Calculations on layered hexagonal Zn0.67Mg0.33O (layers constrained to be planar) doped with 4.17% Li on the cation sublattice and charge-compensated by 2.08% vacancies on the O sublattice (zero pressure, one Zn30Mg16Li2O47 SQS) with LDA (remark: not checked against measurements) yield a cell parameter a of 3.413 Å and a c lattice parameter of 4.273 Å. With LAK on r2SCAN geometries, we obtain for an O atom (of a hydroxyl; neighbours In at 2.17 Å (which has 6 O), In at 2.18 Å (6 O); H at 0.979 Å; 0.98 Å from the defect) at interstitial H (charge -1; as a hydroxyl; nearest metals Ga at 2.6 Å, Ga at 2.7 Å, In at 2.7 Å, In at 2.8 Å and In at 3.2 Å) in amorphous mixed oxide of indium, gallium and zinc in the atomic proportions 3:1:1 (remark: such values missed their lab check; a learned potential made the glass; metals trap two of the electrons, and in HSE06 such forms are almost never as stable as charge +1) a C_Q (e²qQ/h) of ¹⁷O of -5.58 MHz and a ηQ of 0.25. Calculations on a substitutional N impurity at the O site in bixbyite indium sesquioxide (Ia-3) (charge +2, spin 1/2, about C1 symmetry, nucleus: In with 5 O at 2.09 to 2.19 Å, 3.45 Å from the atom with the most spin) with HSE06 yield a ¹¹⁵In nuclear quadrupole coupling constant of 291 MHz, a quadrupolar asymmetry parameter ηQ of 0.23, an integrated spin magnetization in the atom's Voronoi volume of 0.000 electrons, a s contribution to the site's PAW-sphere spin magnetisation of -0.001 electrons and a d-orbital spin population in the atom's PAW sphere of 0.001 electrons. Calculations on gaseous BMe (name: methylboron) with binary-encounter-Bethe (BEB) theory on Hartree-Fock orbitals with an ωB97M-V threshold (remark: this method missed its lab check) yield a peak total electron-impact ionisation cross-section of 5.25 Å². With HSE06, we obtain for a substitutional Ni impurity at the Mg site in cubic magnesia (Fm-3m) (charge +1, spin 1/2, about D4h symmetry, nucleus: O with 1 Ni at 1.95 Å and 5 Mg at 2.11 to 2.31 Å, 1.95 Å from the atom with the most spin, mean of 4 alike) a net p-electron spin within the atom's projector augmented-wave sphere of -0.024 electrons. With HSE06, we obtain for a substitutional B impurity at the Al site in cubic ordered Ga0.75Al0.25P (P-43m) (ordered alloy, chemical potentials referenced to the elemental phases) (remark: not checked against measurements) a defect formation energy at mid-gap of 1.73 eV, a favored charge state for the Fermi level at the gap center of 0.00 e and a charge-state 0 formation energy (EF at the VB maximum) of 1.73 eV. With r2SCAN+rVV10, we obtain for the etch step *AlCl2 + HCl(g) → *AlCl2-Cl + H (on 1 N), where Cl is shared with Al (HCl splitting its H-Cl bond; once the site has reacted with 2 HCl) on uncovered AlN (10-10) crystal face (periodic slab with a lateral area of 0.93 nm²) (remark: the molecule first splits at other atoms; the reference surface relaxed to a lower form; the saddle covers only a later part of the step; the site starts with other ligands than the equation's; charges from the smooth valence density) a Bader charge QB (reacting Al, TS) of 2.40 e, a Bader charge QB (reacting N, TS) of -2.04 e, a Bader charge QB (reacting Cl, TS) of -0.83 e and a Bader charge QB (reacting H, TS) of 0.42 e. With HSE06 on r2SCAN+rVV10 geometries, we obtain for 8-formula-unit perovskite BaTiO3 supercell with 1 K for Ba and 1 Ta for Ti (single quasirandom supercell with Cm symmetry at zero stress) (remark: not checked against measurements) a calculated Eg of 3.73 eV. With RPBE//rev-vdW-DF2, we obtain for the bond-breaking step Al(C2H5)I2* → AlI2* + C2H5* on the Al/Cu-terminated (101) slab of θ-CuAl2 a reaction barrier measured from the adsorbed reactant of 0.77 eV and a transition-state energy relative to the gas-phase reactant of 0.00 eV. With r2SCAN, we obtain for a substitutional Ca impurity at the In site in cubic ordered In0.25Al0.75As (P-43m) (ordered alloy) a nearest-neighbor Ca-As distance (charge state 0) of 2.76 Å, a magnitude of the Ca displacement from its lattice site for defect charge 0 of 0.31 Å, a nearest-neighbor Ca-As distance (charge state -1) of 2.76 Å and a magnitude of the Ca displacement from its lattice site for defect charge -1 of 0.02 Å. With optB86b-vdW, we obtain for a heterobilayer of SnSSe over ZrSe2, stacked AbC BaC, with atomic planes S, Sn, Se from the bottom up in the upper layer (anion positions in capital letters, lowest plane first, strained to remove the lattice mismatch) (remark: not checked against measurements) a valence-band maximum (VBM) vs. vacuum above the slab of -5.499 eV and an energy of the conduction band bottom with the top-side vacuum level set to zero of -5.308 eV. Calculations on a Pt interstitial defect in zinc-blende gallium(III) arsenide (zero net charge) with r2SCAN yield an interatomic separation r(Pt-Ga) for the 3 Ga atoms closest to Pt of 2.48 Å and an interatomic separation r(Pt-As) for the 3 As atoms closest to Pt of 2.52 Å. Calculations on one Ta adatom at the A step of Ni(111), the step with a square microfacet with RPBE (remark: the adatom is metastable, as it's lower once it enters or rearranges the surface) yield a d(Ni)_min at the bottom of the step of 2.35 Å, an AIM atomic charge at the step's foot of 0.94 e and a Hirshfeld local magnetic moment magnitude at the bottom of the step of 0.27 Bohr magnetons. Calculations on Si-O bond breaking by OH⁻(aq) in SiO2 modeled as a SiF3-OSiH3 cluster (no extra explicit H2O, [etchant] = 1 M, associative mechanism) with LC-ωPBE-D3(BJ)/SMD//B3LYP-D4 (remark: this method missed its lab check; with so few waters the barrier may be far off) yield a ΔG‡ at 25 °C (maximum rise in G from the reactants or any prior minimum) of 97.8 kJ/mol and a log10 of the Eyring rate constant per bond (s⁻¹) at 25 °C and 1 M etchant of -4.3. With r2SCAN + transition-state theory with a kT/h prefactor, we obtain for an O vacancy near the nitrided SiO2/4H-SiC interface (polar faces) (2.3 Å into the amorphous SiO2 from interface 1, the Si face, (0001), of 4H-SiC against nitrided SiO2, total charge 0, reaction: among the atoms of Si-Si + HF, a step that breaks Si-Si and F-H and forms Si-H, Si-H and Si-F) (remark: one path at one site in one model; a more direct path may be much lower; not checked against measurements) a log10(kf/s⁻¹) with zero-point energy correction at 125 °C of -6.2, a log10(kf/s⁻¹) with zero-point energy correction at 400 °C of 1.9, a base-10 logarithm of the reverse rate constant (s⁻¹) including zero-point energy at 125 °C of -4.6 and a base-10 logarithm of the reverse rate constant (s⁻¹) including zero-point energy at 400 °C of 2.8. Calculations on the aqueous conversion of [Ce(C2H3O3)(H2O)7]²⁺ (dodecahedral, doublet, ligand bound by 1 carboxyl O, protonated at alcohol O) to [Ce(C2H3O3)(H2O)6]²⁺ (dodecahedral, doublet, ligand bound by 1 alcohol OH and 1 carboxyl O, protonated at coordinated alcohol O) (balanced by liquid water; ligand, in any protonation state: glycolate) with ωB97M-V/SMD//B3LYP-D4 with no outer waters (remark: not checked against measurements) yield a change in standard Gibbs free energy at 25 °C of -6.0 kJ/mol. Calculations on a substitutional N impurity at the O site neighboring a substitutional Ti impurity at the Zr site in m-zirconium oxide (charge +2, spin 1/2, on the O site with 3 Zr at a mean 2.09 Å, about C1 symmetry, nucleus: N with 1 O at 1.36 Å, 1 Ti at 2.02 Å and 1 Zr at 2.37 Å, part of the defect and with the most spin) with PBEsol on HSE06 geometries yield an isotropic ¹⁴N hfcc of 20.4 MHz, a dipolar hyperfine coupling T of ¹⁴N (A∥ = A_iso + 2T) of 35.6 MHz, a ¹⁴N NQCC of -5.34 MHz and an integrated spin magnetization in the atom's Voronoi volume of 0.702 electrons. Calculations on an O atom (neighbours Zn at 1.93 Å (which has 4 O), Zn at 2.03 Å (4 O), Zn at 2.05 Å (4 O), In at 2.22 Å (6 O)) in amorphous In-Zn oxide (In:Zn = 2:1) (defect-free, quenched sample 1, 1 eV broadening, energy scale calibrated to ZnO's measured peak) with r2SCAN with half a core hole (remark: not checked against measurements; a learned potential made the glass) yield an oxygen K-edge photoabsorption cross section at peak 1 of 3 of 1.25 Mb, an oxygen K-edge photoabsorption cross section at peak 2 of 3 of 0.61 Mb and an oxygen K-edge X-ray absorption cross section at peak 3 of 3 of 0.47 Mb. Calculations on a substitutional Cd impurity at the Ga site neighboring a substitutional Si impurity at the Ga site in wurtzite gallium(III) nitride (charge 0, C1 symmetry, local vibrational mode: the 2nd highest of 10 found about its light atoms, mainly a stretch of N-Si) with r2SCAN (remark: the defect has a further local mode, which wasn't calculated; may lie within the host's longitudinal optical band) yield a modal KE fraction (N neighbour, 1.78 Å from defect Si) of 0.60 and a mode kinetic energy fraction on the defect Si of 0.18. With a mean-field microkinetic model on rev-vdW-DF2 (worse than guessing on published processes), we obtain for thermal ALD of NiSi on Ni/Si-terminated NiSi(010) (axes b < a < c) from NiCp2, then SiH2Cl2 (doses: 10 Pa for 2 s then 100 Pa for 10 s, with 5 s purges) (remark: this model missed its lab check; growth from the precursor alone may be false; the model has no sink for the precursor's carbon, so any that stays limits growth; some by-products' volatility is assumed; no growth of NiSi, with solid SiC favoured; that may be false, as this functional puts deposition too far uphill; not yet steady; a gap in growth may be false, as a full layer can jam in the model) a net GPC (Ni, 300 °C) of 0.024 atoms/nm² and a net GPC (Si, 300 °C) of 0.049 atoms/nm². With HSE06 on r2SCAN geometries, we obtain for a Zn atom (bonded to 5 O; 2.77 Å from the defect) at interstitial H (charge -1; as H on metal; nearest metals In at 1.9 Å, In at 2.0 Å, Zn at 2.3 Å, Zn at 2.8 Å and In at 3.2 Å) in amorphous In-Ga-Zn oxide (In:Ga:Zn = 3:1:2) (remark: such values missed their lab check; a learned potential made the glass; usually not the lowest form at this charge) a C_Q(⁶⁷Zn) of 27.6 MHz. With ωB97M-V/SMD//B3LYP-D4, we obtain for the aqueous scission of the titanium–oxygen bond in TiF3-OTi(OH)3 (a molecular model for TiO2) by HF in the presence of H3O⁺ (3 additional explicit water molecules, 1 M preassociated etchant, incoming ligand binds to the metal first) (remark: this method missed its lab check; the metal has fewer neighbors than in many solids, so may react far more easily than its film; the metal may hold too few waters; ωB97M-V's barriers on metals are below measured ones; forms with a further bridge, which can be much lower, were left out) a ΔG‡ component at 25 °C from the electronic energy in vacuum of 74.2 kJ/mol, a continuum solvation contribution to the Gibbs energy of activation at 25 °C of -23.2 kJ/mol, a ΔZPE term of the free-energy barrier ΔG‡ at 25 °C of -1.1 kJ/mol, a thermal enthalpy contribution to ΔG‡ at 25 °C of -1.2 kJ/mol and a −TΔS‡ at 25 °C of 1.2 kJ/mol. With LAK on r2SCAN geometries, we obtain for a Ga atom (bonded to 4 O; 2.89 Å from the defect) at interstitial H (charge -1; as H on metal; nearest metals Zn at 1.6 Å, Zn at 1.9 Å, Zn at 2.7 Å, Ga at 2.9 Å and Zn at 3.3 Å) in amorphous In-Ga-Zn oxide (In:Ga:Zn = 1:3:6) (remark: such values missed their lab check; a learned potential made the glass; usually not the lowest form at this charge; includes a lasting rearrangement of the glass) a ⁷¹Ga quadrupolar coupling constant C_Q of 16.6 MHz. With PBEsol ΔSCF on r2SCAN+rVV10 geometries, we obtain for a Cl atom (in Cl3V; bonded to V; accepting an H bond from O; one of 2 alike) of the adsorbed product of the step O-H* + VCl4 → O-VCl3* + HCl on α-cristobalite SiO2(101) with 4.9 single silanols per nm² (coverage 0.61 per nm²) (remark: its lab check passed, but had no case like this; the product may have lower forms) a Cl 2p3/2 binding energy (referenced to the vacuum level of the adsorbate-free surface, calibrated to one measured line) of 204.61 eV.